Calculated properties

According to DFT (PBEsol), a foreign Si atom on the (111) crystal face of Ir (Fm-3m) (fcc-site adsorption of atomic Si on the terrace, line density 1 per 8.1 Å of step, non-reconstructed (332) vicinal face with close-packed B steps (triangular risers), 12.5 Å terrace width) (remark: not checked against measurements; on a coarse k-mesh) has an energy above its best site as an adatom on the terrace of 0.10 eV.